MACE-MPA-0+D3(BJ) (machine-learned potential) gives YAl2CNO (space group R-3m) a formation energy of -1.7 eV per atom.